formula	case	functional	remark	result
intergranular Ru in bcc Mo (Σ19 (116)[1-10] symmetric tilt boundary)	on Mo sites, solute coverage 1.63 atoms/nm²	r2SCAN + Landauer transport	this method missed its lab check on pure metals' clean boundaries; may not be converged	Δγ$_{GB}$ (specific resistance change from the clean GB) -0.016 fΩ m²; area-specific resistance 0.835 fΩ m²; average electron reflection coefficient 50.8 %; Landauer conductance divided by cross-sectional area 0.6079 ×10¹⁵ S/m²
Cu at the Σ5 (210)[001] symmetric tilt grain boundary of Rh (fcc)	on Rh sites, solute coverage 3.1 atoms/nm²	r2SCAN + Landauer transport	this method missed its lab check on pure metals' clean boundaries; may not be converged	Δγ$_{GB}$ (specific resistance change from the clean GB) 0.132 fΩ m²; area-specific resistance 0.441 fΩ m²; average electron reflection coefficient 50.9 %; Landauer conductance divided by cross-sectional area 1.155 ×10¹⁵ S/m²
interstitial O at the asymmetric 77° grain boundary (9 -5 -4 -3)/(-3 8 -5 -7) in hcp Ru	site ranked 35 of 116 from the most stable by a learned potential, 1.09 solute atoms per nm²	PBEsol + Landauer transport	the same calculation in r2SCAN missed its lab check on pure metals' clean boundaries; the solute changed the boundary's structure; it moved off that site as it relaxed	Δγ$_{GB}$ (specific resistance change from the clean GB) 0.078 fΩ m²; area-specific resistance 0.784 fΩ m²; mean electron reflection probability for incidence from the (9 -5 -4 -3) grain 53.7 %; mean electron reflection probability for incidence from the (-3 8 -5 -7) grain 57.1 %; Landauer conductance divided by cross-sectional area 0.7066 ×10¹⁵ S/m²
B at the Σ11 (113)[1-10] STGB of Cu (fcc)	interstitial site, solute coverage 4.72 atoms/nm²	LAK + Landauer transport	the same calculation in r2SCAN missed its lab check on pure metals' clean boundaries; may not be converged	Δγ$_{GB}$ (specific resistance change from the clean GB) 0.32 fΩ m²; area-specific resistance 0.387 fΩ m²; average electron reflection coefficient 30.4 %; Landauer conductance divided by cross-sectional area 0.7867 ×10¹⁵ S/m²
Ni substituting for Ru at the Σ3 (111)[1-10] symmetric tilt grain boundary in CsCl-type RuAl	3.24 solute atoms per nm²	PBEsol + Landauer transport	the same calculation in r2SCAN missed its lab check on pure metals' clean boundaries; the solute hardly binds there; the solute's site lies off the boundary plane; may not be converged	Δγ$_{GB}$ (specific resistance change from the clean GB) -0.34 fΩ m²; area-specific resistance 1.15 fΩ m²; average electron reflection coefficient 61.5 %; Landauer conductance divided by cross-sectional area 0.5333 ×10¹⁵ S/m²
P substituting for Ni at the Σ3 (111)[1-10] symmetric tilt grain boundary in CsCl-type NiAl	1.76 solute atoms per nm²	LAK + Landauer transport	the same calculation in r2SCAN missed its lab check on pure metals' clean boundaries; may not be converged	Δγ$_{GB}$ (specific resistance change from the clean GB) 0.329 fΩ m²; area-specific resistance 1.05 fΩ m²; average electron reflection coefficient 53.0 %; Landauer conductance divided by cross-sectional area 0.5067 ×10¹⁵ S/m²